Computed values

product complex of the gas-phase ligand exchange Ti(N(CH3)2)3Cp + BH3 → TiH(N(CH3)2)2Cp + BH2N(CH3)2, singlet state; ωB97X-D3(BJ); Ti-N bond length (bond that breaks during the reaction) 2.22 Å; Mayer bond order of the reaction's scissile Ti–N bond 0.45; B-H bond length (bond that breaks during the reaction) 3.65 Å; Mayer bond order of the reaction's scissile B–H bond 0.00; separation of the titanium and hydrogen atoms between which the reaction forms a bond 1.67 Å; Ti-H MBO (bond formed on reaction) 0.91
gas-phase reaction Ti(N(CH3)2)4 + cyclo[NHSiH2NHSiH2] → Ti(cyclo[NSiH2NHSiH2])(N(CH3)2)3 + HN(CH3)2, second reactant: a molecular model of a silazane ring of two Si; surface modeled: silicon nitride; ωB97X-D3(BJ); Ti–N bond distance (reacting bond, first reactant) 1.90 Å; Mayer bond order (MBO) of the reactive Ti–N bond in the first reactant 0.96; Hirshfeld atomic charge on titanium in reactant 1 0.51 e
reaction in which gaseous TiCl4 and Al(N(CH3)2)3 swap ligands to produce gaseous Ti(N(CH3)2)Cl3 and Al(N(CH3)2)2Cl; ωB97X-D3(BJ); Ti-N distance (new bond, first product) 1.81 Å; Mayer bond order of the new Ti-N bond in the first product 1.24; Hirshfeld stockholder charge on the first product's titanium atom 0.43 e; newly formed Al–Cl bond distance in product 2 2.10 Å; Mayer bond index for the Al-Cl bond formed in the second product 1.13; Hirshfeld atomic charge of Al in the second reaction product 0.57 e
first transition state in the aqueous cleavage of the Ti-N bond of Ti(OH)3-NHTi(OH)3 (a cluster model of the oxidised surface of a nitride of Ti) by acetic acid, 3 further explicit waters, etchant at 1 mol/L, a path on which the metal first binds the new group; at this point: Ti-O forms; B3LYP-D4/C-PCM; length of the Ti–N bond to the leaving group 2.089 Å; abs(ν_imag) 40 cm^-1; length of the forming Ti–O bond 3.007 Å; bond angle between the attacking and departing groups 68 °